the reaction Mo((CH3)3CN)2(CH3NCH2)(N(CH3)2)* → Mo((CH3)3CN)2(N(CH3)2)* + CH3NCH2* on Si-terminated tetragonal MoSi2(112) by r2SCAN+rVV10//rev-vdW-DF2 (remark: this method puts whole depositions too far uphill) -> ΔEr (each adsorbed species calculated separately) -1.30 eV
electron-induced loss of a singly charged fluorine cation from gas-phase RhF₂ leaving neutral RhF and 2 free electrons by B2GP-PLYP-D3(BJ)//ωB97X-D3(BJ) (remark: not checked against measurements) -> minimum energy thermochemically required for the reaction at 0 K 21.73 eV
the transition state of the gas-phase reaction HfCp2Cl2 + SiH3NHSiH3 → Hf(N(SiH3)2)Cp2Cl + HCl, singlet path; second reactant: a molecular model of an imide bridge; surface modeled: silicon nitride by ωB97X-D3(BJ) -> forming H–Cl bond length 1.49 angstrom, Mayer bond order of the incipient H···Cl bond 0.62
a 3-atom Ni cluster on bare GaN(10-10), lowest form found, unreacted with the surface by rev-vdW-DF2 (remark: the same calculation in r2SCAN+rVV10 missed its lab check; the program warned about an electronic state) -> cluster binding energy per atom with respect to atoms in vacuum (> 0 if bound) 3.63 eV
interstitial Cl in amorphous In-Ga-Zn-O with an In:Ga:Zn atomic ratio of 2:2:1, EF at the CBM, referenced to ½Cl₂ by HSE06 (relaxed in HSE06) (remark: a learned potential made the glass; not checked against measurements) -> SD of E_form over sites (charge state -1) 0.56 eV
Co-site Ta at the Σ11 symmetric tilt grain boundary with (113) boundary plane and [11̄0] tilt axis in fluorite CoSi₂, A = 0.94 nm² per solute by r2SCAN (remark: not checked against measurements; the host has moments that may be an artifact; the fracture surfaces are metastable) -> solute-induced change in the work of separation per solute atom in the Rice-Wang model, lowest-energy site on either fracture surface (negative = embrittling) -0.84 eV, segregation-induced change in ideal work of fracture per unit area, solute at its most stable site on either fracture surface -0.14 J/m2, free-surface segregation energy ΔE_seg^FS in CoSi₂, relative to the solute on a substitutional bulk site, for the most stable site on either fracture surface (negative = segregation favored) -2.60 eV
gas-phase reaction GeCl3(SH) → GeCl3 + SH by a collision-limit estimate on PBE0-D3(BJ) (remark: not checked against measurements) -> log₁₀ of the upper-bound high-pressure-limit rate coefficient in s⁻¹ at 200 °C -15.4, log₁₀ of the upper-bound high-pressure-limit rate coefficient in s⁻¹ at 300 °C -9.6, log₁₀ of the upper-bound high-pressure-limit rate coefficient in s⁻¹ at 400 °C -5.6
silanol-terminated SiO₂ (α-cristobalite, (101) face) with 4.9 single ≡Si–OH sites per nm², surface O atom (bonded to Si, and to Si of the adsorbate; level with the adsorbate-free surface's top heavy atom) beside the adsorbed product of the step O-H* + SiH(NMe2)3 → O-SiH(NMe2)2* + HNMe2, surface coverage 0.61 nm⁻² by HSE06 ΔSCF on r2SCAN+rVV10 geometries (remark: its lab check passed, but had no case like this; the product may have lower forms) -> binding energy Eb of the oxygen 1s level with respect to the vacuum level of the surface without adsorbates (calibrated to one measured line) 537.78 eV, EB(O 1s) − EB(substrate O 1s) -0.18 eV